First-principles data

Sc₅Pt₄Li intermetallic (P4/mmm, tetragonal) (biaxially strained by -0.8% in the (001) plane) was studied in r2SCAN (remark: doubtful), where its elastic strain energy equals 1.915 meV/atom.